Computed values

Calculations on Ga on In's site in wurtzite InN (P63mc) (with the pure elements as reservoirs) with rev-vdW-DF2 with HSE06 band edges (remark: an unsure finite-size correction; not checked against measurements) yield a formation energy with Fermi level in mid gap of -0.99 eV and a most stable charge with Fermi level in mid gap of 0.00 e. Calculations on interstitial O in wurtzite GaN (P63mc) (with the pure elements as reservoirs) with hybrid DFT (HSE06) (remark: a lower state may be missing; not checked against measurements) yield a formation energy with Fermi level in mid gap of 1.92 eV, a most stable charge with Fermi level in mid gap of 0.00 e, a formation energy with Fermi level at valence band top (charge +1) of 0.76 eV, a formation energy with Fermi level at valence band top (charge 0) of 1.92 eV and a formation energy with Fermi level at valence band top (charge -2) of 7.50 eV.